When the (110) face of Li3Mn3Sn2 (Cmmm, No. 65) is calculated with r2SCAN, the surface energy γ is 0.9 J/m2.